Simulation summary

Na2CsNbO4 [I-42m], -2% biaxial strain in the (001) plane by r2SCAN → lowest zone-center optical phonon frequency (negative if imaginary) 91.27 cm⁻¹, direction-averaged optical dielectric constant 2.853, polarization-averaged long-wavelength refractive index 1.689, birefringence (n_e − n_o) 0.011
10H-ZnS, ε_biax = +1.5% in the (11-20) plane, all other strains zero by Stillinger-Weber (force field) → E_strained − E_unstrained 4.323 meV atom⁻¹, mean in-plane stress σ_∥ (positive = tensile) 2.225 GPa
MoYC2 [P63/mmc] by PBEsol → bulk elastic modulus 233 GPa
Bi3InAlGa3Sb2 [P1] by r2SCAN → heat of formation -0.10 eV per atom
Al5BN6 [P31m], +3% strain applied along the [0001] axis by HSE06+BSE → BSE refractive index at 589 nm 2.175
Zn4Ti2La [I4/mmm] by PBEsol → bulk elastic modulus 95 GPa
Mn4SSe3 [Cm], with the lattice vectors of Zn4SSe3 by r2SCAN → net magnetic moment μ 2.49 μ_B/atom
BaCaIr2Ge6 [Amm2], at 3 GPa by PBEsol → D(E) averaged from about 0.2 eV below to about 0.2 eV above E_F 0.363 states/eV per atom
In3Sc4N7 [R3m] by BEEF-vdW → electron band mass 0.54 mₑ
Y3InO [Pm-3m] by MS-B86bl → volume 22.0 Å³ per atom
Ru2MoW [Cmmm] by PET-OMAD-S (machine-learned potential) → volume 14.4 Å³ per atom
CuAl3As2Se2 [P-4m2] by LDA → heat of formation -0.53 eV per atom
Cs2Rb3AgO2Te [Pmm2] by GAM (remark: doubtful) → direction-averaged optical dielectric constant 3.641, polarization-averaged long-wavelength refractive index 1.908
CdZnHg2SeTe3 [Cm] by Stillinger-Weber (force field) → G_H 18.29 GPa, Hill-averaged Young's modulus 48.60 GPa, max. Γ phonon freq. (computed cell) 277.7 cm⁻¹, mixing energy relative to CdHg3SeTe3 and CdZn3SeTe3 in the R3m structure 4.034 meV atom⁻¹, polycrystalline Poisson's ratio ν (Hill average) 0.329, polycrystalline P-wave velocity 3.199 km s⁻¹
Ga4AsBi3 [P-43m] by SevenNet-0 (machine-learned potential) → bulk elastic modulus 38 GPa
RhCr [Pmma], at p = 4 GPa by BLYP → D(E) averaged from about 0.2 eV below to about 0.2 eV above E_F 1.135 states/eV per atom, mean Fermi velocity ⟨v_F⟩ 3.246 10⁵ m/s
Zn3BeTe4 [I-42m] by DSH → calculated minimum direct band gap 3.098 eV
TaHfB4 [Immm] by r2SCAN → λ 0.412, average distance an electron travels between collisions at 300 K 13.34 nm
MgSr5SeS5 [Cm] by r2SCAN (remark: doubtful) → electron band mass 0.44 mₑ
HfTe [I41md] by SCAN → volume 22.9 Å³ per atom
Zn7Se3Te4 [R3m] by r2SCAN (remark: without LO-TO splitting) → top zone-centre optical mode 233 cm⁻¹
GaZrCa [P4/nmm] by HSE06 → heat of formation -0.32 eV per atom
BaCaCu2Ga2 [P-3m1] by HSE06 → D(E) averaged from about 0.2 eV below to about 0.2 eV above E_F 0.670 states/eV per atom
Sn2AuInNi2 [P-4m2] by r2SCAN → D_calc 9.811 g/cm3, average distance from each atom to its closest neighbor 2.633 Å, unit-cell edge length a 4.302 Å, unit cell dimension c 6.096 Å, mean distance between the nickel site and the 8 closest atoms 2.636 Å